Q: What does vdW-DF-C09 give for In_Si (next to 1 Si, 5 Ti and 3 Zr) in Zr2Ti3Si4 (P2_1/c, monoclinic) (1 in 16)?
A: The DOS near EF (about ±0.4 eV) is 0.657 states/eV per atom.

Task: estimate the DFT-HSE06 result for Ge_Ga in AgGaSTe (I2_12_12_1, orthorhombic) (25% Ge).
Answer: theoretical maximum bandgap in the neighbourhood of the Fermi energy 0.543 eV and theoretical HOMO-LUMO gap 0.000 eV

Q: What does DFT-HSE06 give for In_Cd in Cd3Zn4Se7 (R3, rhombohedral) (1 in 6)?
A: The energy of substitution is 1.39 eV.

Q: What does DFT-r2SCAN give for Mg3MnSn2Br18 (P-1, triclinic)?
A: The ρ is 4.459 g/cm3, the average nearest-neighbor distance is 2.593 Å, the a is 7.067 Å, the lattice parameter b is 9.668 Å, the cell length c is 11.40 Å and the mean nearest-neighbour (NN) distance of tin for a coordination number of 6 is 2.636 Å.

Task: estimate the DFT-HSE06 result for Fe3IrSi4 (R3, rhombohedral).
Answer: DOS near EF (about ±0.4 eV) 0.201 states/eV per atom, spin polarisation near the Fermi level 4.90 % and largest atomic spin magnetic moment 1.906 Bohr magnetons

Task: estimate the DFT-PBEsol result for v_Mg (q = 0) in K2MgSnTe4 (I-42m, tetragonal) (32-atom cell) (remark: doubtful).
Answer: net μ_spin per cell 0.155 Bohr magnetons and largest atomic spin magnetic moment 0.013 Bohr magnetons

Q: What does DFT-PBEsol give for a neutral Au-on-Ga antisite (site 1 of 2) in V12AuGa3 (Pmmm) (32-atom cell)?
A: The DOS near EF (about ±0.4 eV) is 1.310 states/eV per atom.

Q: What does DFT (LDA) give for the (10-10) surface of ScAgGe (P-62m, hexagonal) (19.7 Å film) (remark: doubtful: it includes the strain energy of another functional's geometry)?
A: The γ_surf is 1.58 J/m^2.